{"formula": "LaRh4Ge2", "sg": "#136", "case": "neutral point defect V_Rh, 28-atom cell", "xc": "r2SCAN", "DOS near EF (about ±0.4 eV) [states/eV per atom]": 0.680}
{"formula": "PdNiAu6", "sg": "#139", "case": "(100) surface, 10.1 Å film", "xc": "EAM (force field)", "surface formation energy [J/m^2]": 1.2}
{"formula": "vanadium metal", "sg": "#229", "case": "point defect Co_V, 1 in 32", "xc": "BEEF-vdW", "DOS near EF (about ±0.4 eV) [states/eV per atom]": 1.574}
{"formula": "BaPdAgZn", "sg": "R3m", "case": "(11-20) surface, 6.7 Å film", "xc": "r2SCAN", "surface formation energy [J/m^2]": 0.7}
{"formula": "BaMgAuGa2", "sg": "Imm2", "xc": "LDA", "DOS near EF (about ±0.2 eV) [states/eV per atom]": 0.499}
{"formula": "Ba2Pd6GeAs", "sg": "#166", "case": "(11-20) surface, 13.3 Å film", "xc": "optPBE-vdW", "E_vac − EF [eV]": 4.1}
{"formula": "BaV3O8", "sg": "#11", "case": "point defect Cl_O (site 6 of 6), 3.12% Cl", "xc": "PBEsol", "net μ_spin per cell [μB]": 5, "highest spin magnetic moment among all atomic sites [μB]": 0.704}
{"formula": "IrSbTe", "sg": "P213", "xc": "HSE06", "theoretical widest DOS gap near the Fermi level EF [eV]": 1.261, "theoretical occupied-unoccupied gap [eV]": 1.261}
{"formula": "molybdenum diarsenide", "sg": "#12", "case": "(110) surface, 6.1 Å film", "xc": "r2SCAN", "avg. NN distance rNN [angstrom]": 2.534, "distance between the top and bottom atomic planes of the slab [angstrom]": 5.226, "min. internuclear distance [angstrom]": 2.514}
{"formula": "Nb2CrRuN2", "sg": "P4mm", "case": "(110) surface, 6.4 Å film", "xc": "HSE06", "DOS near EF (about ±0.2 eV) [states/eV per atom]": 0.357}
{"formula": "Y3Ag2In", "sg": "#123", "case": "(110) surface, 5.1 Å film", "xc": "HSE06", "remark": "doubtful: it includes the strain energy of another functional's geometry", "surface formation energy [J/m^2]": 1.0}
{"formula": "La8Ge3AsTe4", "sg": "#166", "case": "point defect Se_Te (site 2 of 2), 1 in 8", "xc": "HSE06", "remark": "doubtful: it includes the strain energy of another functional's geometry", "substitution energy E_sub [eV]": -0.5}
{"formula": "La3Fe2B2N3", "sg": "#139", "case": "(100) surface, 3.6 Å film", "xc": "r2SCAN", "E_vac − EF [eV]": 2.4}
{"formula": "V8Cr", "sg": "#139", "xc": "SevenNet-l3i5 (machine-learned potential)", "remark": "without LO-TO splitting", "highest Γ-point phonon frequency [cm^-1]": 225}
{"formula": "ScIrRh6", "sg": "Fm-3m", "case": "neutral Sc vacancy, 32-atom cell, from the pure elements", "xc": "r2SCAN+SOC", "ΔEf [eV]": 4.1}
{"formula": "Pd2Au3In8", "sg": "#65", "case": "(010) surface, 13.0 Å film", "xc": "r2SCAN", "surface formation energy [J/m^2]": 0.9}